{"compound": "gaseous Ru(Me-amd)2(CO)2", "system": "name: dicarbonylbis(N,N'-dimethylacetamidinato)ruthenium", "method": "ωB97X-D3(BJ)", "shortest Ru-N distance (center to ligand) [Å]": 2.086, "longest Ru-N distance (center to ligand) [Å]": 2.122, "Ru-C distance (center to ligand) [Å]": 1.870, "C-Ru-C angle [degrees]": 93, "smallest C-Ru-N angle [degrees]": 93, "largest C-Ru-N angle [degrees]": 166}
{"compound": "gaseous Ru(Me-amd)2(CO)⁻", "system": "doublet, rearranged, anion of: carbonylbis(N,N'-dimethylacetamidinato)ruthenium", "method": "ωB97X-D3(BJ)", "shortest Ru-N distance [Å]": 2.052, "shortest Ru-C distance [Å]": 1.791}